DFT results

Crystal & System & Method & Remark & Reaction energy ΔE$_{r}$ (E$_{FS}$ − E$_{IS}$) [eV] \\
\hline
oxygen vacancy near the a-ZrO$_{2}$/a-Al$_{2}$O$_{3}$ interface & 0.6 Å into the amorphous ZrO2 from interface 1, total charge 0, reaction: the O vacancy + H2 → 2 H on its cations & r²SCAN+rVV10 & one path at one site in one model; the H2 is bound to the site; an end point may not be fully relaxed; the start is hardly a minimum; not checked against measurements & -1.10 \\
Ge_2O≡Ge dangling bond near the Ge(001)/GeO$_{2}$ interface & 0.9 Å into the Ge from interface 1, total charge 0, reaction: among the atoms of Ge-Cl + H2O, a step that breaks Ge-Cl and O-H and forms Ge-O, Ge-Cl, Ge-O and O-H & HISS & one path at one site in one model; may include a change elsewhere in the stack; not checked against measurements & 0.02 \\
O vacancy near the SiO$_{2}$/Si(001) interface (model 3) & 0.9 Å into the Si from interface 1, total charge 0, reaction: among the atoms of Si-Si + NH3, a step that breaks N-H and forms Si-H & HSE06 & one path at one site in one model; not checked against measurements & -0.33 \\
oxygen vacancy near the a-Al$_{2}$O$_{3}$/a-SiO$_{2}$ interface & 1.2 Å into the amorphous Al2O3 from interface 2, total charge +1, reaction: H in the O vacancy → the vacancy + H on a nearby anion & HSE06 & one path at one site in one model; may include a change elsewhere in the stack; not checked against measurements & 1.26 \\
an As dangling bond (backed by one Al, one Ga and one In) near the interface of Al2O3 on As-terminated In0.5Ga0.5As(001) & 1.1 Å into the In0.5Ga0.5As from interface 1, the upper As-terminated (001) face of In0.5Ga0.5As against Al2O3, total charge 0, reaction: among the atoms of As• + NH3, a step that breaks As-As and N-H and forms As-H and As-N & LC-ωPBE & one path at one site in one model; an end point may not be fully relaxed; not checked against measurements & 0.63 \\
an O vacancy near the interface of SiO2 on Si0.75Ge0.25(001) strained to Si & 0.9 Å into the Si0.75Ge0.25 from interface 1, total charge 0, reaction: Si-Si + HCl → Si-Cl + H-Si & r²SCAN & one path at one site in one model; an end point may not be fully relaxed; not checked against measurements & -1.15 \\
O vacancy near the HfO$_{2}$/SiO$_{2}$/Si$_{0.75}$Ge$_{0.25}$(001) interface (Si$_{0.75}$Ge$_{0.25}$ strained to Si) & 2.6 Å into the amorphous SiO2 from interface 1, the upper (001) face of Si0.75Ge0.25 against SiO2, total charge 0, reaction: among the atoms of Si-Si + H2O, a step that breaks Si-H and O-H and forms Si-H and O-H & r²SCAN+rVV10 & one path at one site in one model; not checked against measurements & 0.02 \\
oxygen vacancy near the interface between amorphous Al$_{2}$O$_{3}$ and ZnO(11$\bar{2}$0) & 2.3 Å into the ZnO from interface 1, total charge 0, reaction: the O vacancy + H2 → 2 H on its cations & HSE06 & one path at one site in one model; not checked against measurements & -1.19 \\
a Si dangling bond (backed by three C) near the interface of SiO2 on the polar faces of 4H-SiC & 0.8 Å into the 4H-SiC from interface 1, the Si face, (0001), of 4H-SiC against SiO2, total charge 0, reaction: Si-H + H′2 → Si-H′ + HH′ & HISS & one path at one site in one model; an end point may not be fully relaxed; the reactants have a lower arrangement; the products have a lower arrangement; the same calculation in HSE06 missed its lab check & 0.00 \\
a Si dangling bond (backed by two Si and one O) near the interface of HfO2 on Si(001) & 0.6 Å into the Si from interface 2, the lower (001) face of Si against HfO2, total charge -1, reaction: Si-H + H in a bond of the channel → bare Si + H2 & HISS & one path at one site in one model; the bonds that change differ from those named; an end point may not be fully relaxed; the path dips below its end; the reactants have a lower arrangement; the same calculation in HSE06 missed its lab check & 0.37 \\
O vacancy near an interface of the Al-doped HfO$_{2}$/SiO$_{2}$ bilayer on Si(001) & 0.8 Å into the amorphous SiO2 from interface 2, the first interface of SiO2 with HfO2, total charge +1, reaction: among the atoms of Si-H-Si, a step that breaks Si-H, O-Si and Hf-O and forms Si-Si, O-Hf, O-Hf, O-H, O-Hf and O-Al & HSE06 & one path at one site in one model; an end point may not be fully relaxed; may include a change elsewhere in the stack; the products have a lower arrangement; the start differs between HSE06 and r2SCAN; not checked against measurements & 1.32 \\